Calculated properties

Compound; Symmetry; System; Theory; Density of states within about 0.4 eV of the Fermi energy [states/eV per atom]; Degree of spin polarisation around EF [%]; net spin magnetic moment per cell [μB]; Maximum spin magnetic moment on a single atom [μB]
CsNpAgS3; Cmcm; neutral Ag vacancy (V_Ag), cell size N_atoms = 36; DFT (PBEsol); 1.003; 100; 17; 2.919